| compound | system | method | remark | result |
|---|---|---|---|---|
| atomic chlorine on an amorphous Al2O3 surface with 7.2 OH groups per nm² | 0.90 adsorbates per nm² | rev-vdW-DF2//r2SCAN+rVV10 | not checked against measurements; one small patch, and a learned potential made the glass; the surface is metastable, as it has a lower form; a bond of the surface opens | adsorption energy (negative if bound) -1.12 eV; E(adsorbate/surface) − E(surface) − ½E(Cl2) 0.30 eV |
| SiH(NMe2)3 adsorbed on Ru(0001), with a quarter layer of O in hcp hollows (2×2) | molecular adsorbate, areal density 0.99 nm⁻² | vdW-DF2 | not checked against measurements; at best metastable, as a reacted form is lower in r2SCAN+rVV10 | adsorption energy (negative if bound) -0.98 eV |
| CO on CH3-terminated Si(111), all top-layer Si dangling bonds capped by CH3 | molecular adsorbate, areal density 0.87 nm⁻² | rev-vdW-DF2//r2SCAN+rVV10 | not checked against measurements | adsorption energy (negative if bound) -0.08 eV |
| SiCl2F2 adsorbed on Si-terminated IrSi(011) (axes b < a < c) | - | optB88-vdW//rev-vdW-DF2 | the same calculation in rev-vdW-DF2 missed its lab check | adsorption energy E_ads (negative = bound) -0.47 eV; formation energy ΔE_f with respect to gaseous HF, SiH4, HCl and H2 -4.76 eV |